Simulation summary

PBEsol gives the (1 0 0) PdCuAsO surface [P4/nmm, no. 129] (7.8 Å thin film) a surface energy of 0.70 J/m2.

LDA predicts that Sc7Ge2Te2 [Imm2, no. 44] has a density of states within about 0.4 eV of the Fermi level of 1.055 states/eV per atom.

r2SCAN+D3(BJ)+SOC gives a sheet of TaSn3S2Se6 [P2/m, no. 10] (1L nanosheet) a formation energy of -0.49 eV/atom.

SOGGA11 gives Y6CoBi2 [P-62m, no. 189] a calculated band gap of 0.00 eV.

r2SCAN gives a Mo_Ti center (next to 8 Al and 4 Ti) in Ti3InAl2 [P4/mmm, no. 123] (substituted fraction x = 1/12) a lattice constant a of 2.874 Å, a lattice constant c of 12.25 Å, a mean distance from the doped site to its 12 nearest neighbours of 2.821 Å and a change in volume per atom of -0.795 %.

HSE06 gives the (0 1 0) Ga2AlB2As5 surface [Cm, no. 8] (3.7 Å thin film) an ionization energy of 5.88 eV.

BLYP gives the (1 1 0) Sc3Au2Cu surface [P4/mmm, no. 123] (9.4 Å thin film) a density of states within about 0.2 eV of the Fermi level of 0.924 states/eV per atom.

PBEsol gives Ir2Cu2S5O [P1, no. 1] a density of states within about 0.4 eV of the Fermi level of 0.533 states/eV per atom.